First-principles data

According to r²SCAN+rVV10, tetragonal EuCa3Se2S2 (space group I4/mmm) has a B0 of 57 GPa.
At the r2SCAN level, triclinic Cr8HgPb7O32 (space group P1) shows a net spin moment of 0.0 μB per atom.